| Crystal | Space group | Case | Theory | Remark | Result | experiment |
|---|---|---|---|---|---|---|
| Li6AgZn(10-10) surface | R-3m, rhombohedral | d_slab = 5.2 Å | DFT-PBE | - | WF 2.34 eV | - |
| NiAs-type SnCu | P63/mmc | Zn substituting for Cu, 1 in 16 | DFT-r2SCAN | - | N(E) within ~0.4 eV of E_F 0.297 states/eV per atom | - |
| Se | P3121 | - | PBE+D3(BJ) | - | orientationally averaged effective hole mass (harmonic average) 0.233 m0 | hole mass = 1.4 m_e (trigonal, density-of-states) |
| ScCu2AlO4 | P-3m1 | - | DFT (LDA) | - | formation energy per atom -2.48 eV per atom | - |
| GaAlN2 | P3m1, trigonal | neutral antisite gallium on the aluminum sublattice, (0001) biaxial strain ε = -2%, 36-atom cell, relative to the pure elements | LAK | doubtful: it includes the strain energy of another functional's geometry | formation energy 1.94 eV | - |
| InGa2AlAs4 | R3m | Sb substituting for As (next to 4 Ga), 1 in 16 | DFT-PBEsol | doubtful: it includes the strain energy of another functional's geometry | substitution energy E_sub 0.47 eV | - |
| cubic Rb2PtI6 | - | - | PET-MAD-S 1.6 (machine-learned potential) | - | compression modulus 11 GPa | - |
| FeNiB2(010) surface | Pmc21, orthorhombic | d_slab = 3.9 Å | DFT-PBEsol | doubtful | N(E) within ~0.2 eV of E_F 1.120 states/eV per atom | - |
| elpasolite Rb2NaYF6 | - | scandium dopant on an yttrium site, 1 of 4 replaced | DFT-r2SCAN | - | substitution energy E_sub 0.11 eV | - |
| PtAgCu2 | Pmm2 | (110) surface, 8.8 Å film | DFT-PBEsol | - | surface energy γ 1.40 J/m2 | - |
| SrH2(111) surface | Fm-3m, cubic | d_slab = 10.2 Å | DFT-PBE | - | E_vac − E_CBM 2.50 eV | - |
| cubic TaC(110) surface | - | d_slab = 7.9 Å | optB88-vdW | doubtful: it includes the strain energy of another functional's geometry | surface energy γ 3.54 J/m2 | TaC (phase not stated): mean surface energy = 1.29 J/m² (1373 K) |
| C54 TiSi2(010) surface | - | d_slab = 10.2 Å | DFT (LDA) | - | WF 4.83 eV | TiSi2 (Fddd): work function = 3.95 eV |
| CrPt3Se8 | - | 2D sheet | DFT-r2SCAN | not the ground state | max. atomic spin moment m_s 2.811 μ_B | - |
| ScAl2N3(10-10) surface | P-3m1, trigonal | d_slab = 9.1 Å | DFT-PBE | - | surface energy γ 1.18 J/m2 | - |
| Ga2AlAs2Sb(100) surface | Pmn21, orthorhombic | d_slab = 8.2 Å | HSE06@PBE | - | calculated E_g (direct) 1.660 eV | - |